Simulation summary

Formula & System & Theory & Result \\
\hline
gaseous ZnCp⁻ & singlet, anion of: (cyclopentadienyl)zinc & ωB97X-D3(BJ) & zero-point energy 2.227 eV \\
gaseous SiMe(OMe)3⁺ & doublet, cation of: trimethoxy(methyl)silane & ωB97X-D3(BJ) & zero-point energy 4.462 eV \\
gaseous AuCl(NH3) & name: amminechlorogold & ωB97X-D3(BJ) & zero-point energy 1.102 eV; harmonic wavenumber of the lowest-frequency vibration 129 cm⁻¹; highest harmonic frequency ω$_{max}$ 3608 cm⁻¹ \\
gaseous Al(vinyl)Cl2 & name: dichloro(vinyl)aluminium & ωB97X-D3(BJ) & zero-point energy 1.248 eV; harmonic wavenumber of the lowest-frequency vibration 80 cm⁻¹; highest harmonic frequency ω$_{max}$ 3213 cm⁻¹ \\
gaseous Mo(NtBu)H2 & name: (tert-butylimido)dihydridomolybdenum & ωB97X-D3(BJ) & zero-point energy 3.752 eV \\
gaseous Al(CF3)3 & name: tris(trifluoromethyl)aluminium & ωB97X-D3(BJ) & zero-point energy 1.128 eV \\
gaseous CoOI & name: iodooxocobalt & ωB97X-D3(BJ) & zero-point energy 0.081 eV \\
gaseous [(CuH)2]⁺ & doublet, rearranged, cation of: copper monohydride dimer & ωB97X-D3(BJ) & zero-point energy 0.325 eV \\